DFT results

According to MGGAC, YSbO4 (space group #141) has a reciprocal of the direction-averaged inverse hole effective mass of 1.823 m_e. According to DFT (PBEsol), ZnGaAlS4 (space group #82) (+2.4% biaxial strain in the (001) plane) has a reciprocal of the direction-averaged inverse hole effective mass of 0.553 m_e, an energy relative to the unstrained structure of 4.197 meV/atom and a mean in-plane stress (negative in compression) of 1.416 GPa.